DFT results

| crystal | symmetry | functional | result |
|---|---|---|---|
| Cu2PtLi | #123 | phonons alone in r2SCAN, at 300 K | r2SCAN electron mean free path at room temperature 22.8 nm |
| CsHgCl3 | P4/mbm | HSE | theoretical E_gap 1.35 eV |
| Ni2Po2Br | #166 | r2SCAN, from the Fermi surface | average plasma frequency ωp 3.25 eV |
| aluminium vanadate | #216 | PBE0 | E_form -2.76 eV per atom |